Calculated properties

B2InN3 in P3m1, trigonal | WC (remark: doubtful: it includes the strain energy of another functional's geometry) | formation energy per atom: -0.05 eV atom⁻¹
NbO4Ti in I41/a, tetragonal | LAK (remark: doubtful: it includes the strain energy of another functional's geometry) | formation energy per atom: -2.93 eV atom⁻¹